Formula	Symmetry	System	Theory	Remark	Result
the reaction CH3C(C)(CH3)NH2* → CH3C(C)CH3* + NH2* on Rh(111)	-	-	optB88-vdW//rev-vdW-DF2	the same calculation in rev-vdW-DF2 missed its lab check	forward activation barrier from the adsorbed reactant 0.97 eV
the second transition state in the aqueous cleavage of the B-O bond of [B(OH)3-OSiH3]⁻ (a cluster model of borosilicate glass) by H3PO4	-	3 further explicit waters, etchant at 1 mol/L, dissociative path; at this point: B-O forms	B3LYP-D4/C-PCM	-	B(central)–O(leaving) bond length 3.702 Å; abs(ν_imag) 202 1/cm; r(B–O, forming) 1.880 Å; angle of the bond being formed to the leaving-group bond 42 degrees
4H-SiC	P63mc	Mg on Si's site next to a vacancy of Si, 4H polytype, charge +1, spin 3/2, on the quasi-cubic site of Si and the quasi-cubic site of Si, about C1 symmetry, nucleus: Si with 4 C at 1.86 to 1.88 Å, 1.86 Å from the atom with the most spin	DD-PBE0 on HSE06 geometries	a state with opposed spins is lower; the ground state is unsure	site spin magnetisation (Voronoi-cell integration) 0.016 electrons
rearranged fluorinated β-Ga₂O₃(010) surface (terminal and bridging F) at an adsorbed HF coverage of 1.5 nm⁻²	-	removal of one surface atom as H2O(g), 1.37 nm² cell	HSE06//r2SCAN+rVV10	not checked against measurements; a rebuilt layer, which a real surface needn't reach; an upper bound	E_removal (easiest site found, any ligands from the surface) 1.39 eV
freestanding HfO₂ membrane with (011) faces and 8 cation layers, derived from the polar oIII polymorph (Pca2_1)	-	polar axis c, with 1 × (O added as a peroxide) on each face per 37 Å² cell	PBEsol on r2SCAN+rVV10 geometries	not checked against measurements; it may have no barrier to the lower form; only metastable	E_vac at the face with positive polarisation charge referenced to E_vac at the face with negative polarisation charge -1.07 eV
α-quartz SiO2	P3221	interstitial B, charge -1, C1 symmetry, atom: the defect's B, with 1 O and 2 Si as neighbours	DFT (r2SCAN)	-	maximum eigenvalue of the atom's 3×3 on-site Hessian block (all other atoms frozen) 52.9 eV/Å²; self-force constant along the middle principal axis with the rest of the lattice frozen 28.3 eV/Å²; minimum principal value of the onsite force-constant tensor Φii (all other atoms clamped) 9.22 eV/Å²
stepped Cl-covered Si(001)-(2×1) with SB steps of the rebonded type	-	reaction GeH2(g) + Cl* → GeH2Cl* (insertion in a surface bond) at a surface Si atom that is rebonded to a step, 4.73 nm² cell	transition-state theory on HSE06-D3(BJ)//r2SCAN+rVV10	not checked against measurements	log10 of the reaction rate per free site in s⁻¹ from the gas at 1 Torr and 400 °C 2.1; log10 of the reaction rate per free site in s⁻¹ from the gas at 1 Torr and 600 °C 2.2; log10 of the reaction rate per free site in s⁻¹ from the gas at 1 Torr and 800 °C 2.2; log10 of the reaction rate per free site in s⁻¹ from the gas at 1 Torr and 1000 °C 2.3; log10 k (s⁻¹) for barrier crossing from the adsorbed state, 400 °C 3.9; log10 k (s⁻¹) for barrier crossing from the adsorbed state, 600 °C 6.1
clean Mo(110) compared with amorphous SiO₂ with an OH density of 4.1 nm⁻²	-	initial uptake of MoO2Br2 after the inhibitor aniline (100 Pa; a layer with a one-molecule gap in each cell wherever it stays), precursor at 10 Pa	transition-state theory on rev-vdW-DF2//r2SCAN+rVV10 (no better than guessing on published processes)	this method missed its lab check on sticking probabilities; first steps on ideal surfaces, not a film's selectivity; one patch of a glass that a learned potential made; the limits are for a further step that takes 1 s or no time; the slab has a lower form; this approach missed its lab check on selectivity; uptake on Mo(110) may be too high	lower limit of log_10[R_uptake(Mo(110))/R_uptake(SiO₂)] at 250 °C 3.4; lower limit of log_10[R_uptake(Mo(110))/R_uptake(SiO₂)] at 400 °C 3.8; lower limit of log_10[R_uptake(Mo(110))/R_uptake(SiO₂)] at 550 °C 4.0; upper limit of the common logarithm of the uptake rate on Mo(110) divided by that on SiO₂, 250 °C 6.5; upper limit of the common logarithm of the uptake rate on Mo(110) divided by that on SiO₂, 400 °C 6.2; upper limit of the common logarithm of the uptake rate on Mo(110) divided by that on SiO₂, 550 °C 6.0
H_i in amorphous InGaZnO₄ generated with a cooling rate of 270 K/ps	-	charge -1, with H bonded to Ga at 1.80 Å, Zn at 1.80 Å, Zn at 1.97 Å, and 2.39 Å from the nearest O	DFT (r2SCAN)	a learned potential made the glass; this method's wavenumbers just missed their lab check	largest harmonic wavenumber of the hydrogen vibrations 1471 1/cm; net Bader charge of H -0.50 e
the gas-phase dissociative ionization e⁻ + CoOF → CoF + O⁺ + 2 e⁻	-	-	B2GP-PLYP-D3(BJ)//ωB97X-D3(BJ)	not checked against measurements; a ground state's spin is unsure	thermodynamic energy threshold E_thr at 0 K 18.43 eV
Ru(0001) (clean surface)	-	reaction aniline → NHPh* + H* (by N-H scission), 1.01 nm² cell	r2SCAN+rVV10	-	dTS(N–H) of the bond cleaved in the reaction 1.45 Å; minimum possible magnitude of the transition state's imaginary frequency 1332 1/cm; ZPE correction to the transition-state energy, relative to the separated reactants -0.26 eV
pair of neutral P and Nb atoms in vacuum	-	lowest electronic state found, classical scattering by the repulsive part of the potential, by centre-of-mass energy	scalar-relativistic Hartree-Fock	not checked against measurements	σMT(E = 100 eV) 3.92 Å²; σMT(E = 300 eV) 2.35 Å²; σMT(E = 1000 eV) 1.14 Å²; σMT(E = 3000 eV) 0.543 Å²
CHCHCCHC_ads on cobalt (0001)	-	-	RPBE//rev-vdW-DF2	the same calculation in rev-vdW-DF2 missed its lab check	ΔE_form (ref. CH₄(g) and H₂(g)) 7.58 eV
gaseous P(SiH3)3	-	name: tris(silyl)phosphine	ωB97M-V without VV10//ωB97X-D3(BJ)	not checked against measurements	isotropic static electronic polarizability 16.9 Å³
gaseous CFCl2⁺	-	singlet, cation of: dichlorofluoromethyl radical	ωB97X-D3(BJ)	-	ω_1 (harmonic, 6 modes in ascending order) 333 1/cm; ω_2 (harmonic, 6 modes in ascending order) 451 1/cm; ω_3 (harmonic, 6 modes in ascending order) 614 1/cm; ω_4 (harmonic, 6 modes in ascending order) 675 1/cm; ω_5 (harmonic, 6 modes in ascending order) 1187 1/cm; ω_6 (harmonic, 6 modes in ascending order) 1414 1/cm
CH₃CH₂I_ads on copper (111)	-	-	rev-vdW-DF2	-	minimum bond length from adsorbed-species iodine to surface copper 2.76 Å; C–H bond distance in the adsorbate 1.10 Å; d(C–C) in the adsorbate 1.50 Å; C–I bond distance in the adsorbate 2.23 Å
wz-GaN with Hf and compensating vacancies on 6.25% and 2.08% of the cation lattice sites, respectively	-	stress-free, one quasi-random Ga44Hf3N48 cell, uniform polarization reversal through the layered hexagonal structure	DFT (PBEsol)	the same calculation in r2SCAN+rVV10 missed its lab check; real films switch at far lower fields	homogeneous-switching coercive field from the path's steepest slope, forward 30.6 MV/cm; backward intrinsic coercive field (maximum-slope estimate from the switching path) 30.6 MV/cm
free-standing α-Al₂O₃(0001) slab (corundum, R-3c) with 8 cation layers	-	indexed on a 4.8 × 4.8 × 13.0 Å cell, in-plane lattice relaxed, with areas as cut, bare	one-shot HSE06 on r2SCAN+rVV10 orbitals and geometries	this method missed its lab check; the k-mesh can miss a band edge	ionization energy from the bulk VBM averaged over both surfaces 7.79 eV
perovskite (SrTiO₃)_4 containing 3 substitutional Ba at Sr positions	-	lowest arrangement found, (110) film clamped to the lattice of SrRuO3, space group Pmm2, pseudocubic axes a ≤ b	DFT (PBEsol)	the same calculation in r2SCAN+rVV10 missed its lab check; for one orientation of the dopants; the cell is polar, so this may be a frozen ferroelectric's response; r2SCAN+rVV10 missed a lab check of how strain shifts anatase's soft mode; omits the quantum motion that keeps real SrTiO3 non-polar	polar soft-mode frequency ωSM along a 176 1/cm; wavenumber of the soft transverse optical phonon polarised along b 176 1/cm; c-axis soft-mode frequency 99 1/cm; a-axis soft-mode contribution normalized to the a-axis ionic dielectric constant 0.18; fractional soft-mode contribution to ε_ion along b 0.18; soft-mode share of the c-axis lattice permittivity 0.70
the reactant complex of the gas-phase abstraction Ru(C6H6)(chd) + CH3 → Ru(cyclo[CH2CHCHCHCHCH])(C6H6) + CH4	-	doublet; chd: 1,3-cyclohexadiene	ωB97X-D3(BJ)	-	entropy change from the isolated reactants at 298 K and 1 bar -106.8 J/(mol K); Σq_Hirshfeld (atoms of reactant 1) -0.01 e; net spin population on the first reactant fragment 0.02
gallium zinc oxide (amorphous, 1 Ga per 2 Zn)	-	O atom (neighbours Ga at 1.84 Å (which has 4 O), Zn at 1.96 Å (4 O), Zn at 2.01 Å (4 O); H at 2.17 Å; 2.17 Å from the defect) at interstitial H (charge 0; as H on metal; nearest metals Zn at 1.8 Å, Zn at 2.3 Å, Zn at 2.4 Å, Ga at 2.7 Å and Ga at 2.8 Å)	HSE06 on r2SCAN geometries	a learned potential made the glass; the structure isn't a minimum in HSE06; this form is never the stable one in HSE06	s contribution to the local spin moment in the PAW sphere 0.008 electrons; l = 1 projected spin population in the atom's PAW augmentation sphere 0.170 electrons
Al in place of Hf at the 180° domain wall on (100) in polar orthorhombic (Pca21) HfO2	-	with the tetragonal pattern kept and the polar layers in register, charge -1, defect at (0, 0, 0) of the non-polar parent's cell, one defect per 51 Å² of wall	r2SCAN+rVV10	-	smallest Al bond length, most stable domain-wall configuration 1.88 Å; Bader partial charge of the aluminum atom at its most favorable site at the domain wall 2.60 e; shortest bond length of Al in the energetically favoured domain 1.89 Å; Al Bader charge in the more stable domain 2.59 e
reaction CH₃NH₂* → CH₃NH* + H* on Ru/Si-terminated CsCl-type RuSi(110)	-	-	rev-vdW-DF2	-	TS N···H distance (bond cleavage) 1.54 Å; modulus of the imaginary harmonic frequency of the transition structure on a rigid slab 999 1/cm; transition-state net Bader charge of the adsorbate -0.45 e; zero-point vibrational energy correction to the forward reaction barrier -0.25 eV
O in place of one Nb atom in the top plane of the Nb(110) surface	-	O relaxes off the site	rev-vdW-DF2	metastable, as the impurity lies lower away from the site	vertical position of O above the clean surface's outermost atoms 0.10 Å; O off-centering distance 1.74 Å; minimum O–Nb interatomic distance 2.05 Å; q_Bader(O) -1.25 e; maximum host-atom displacement 0.51 Å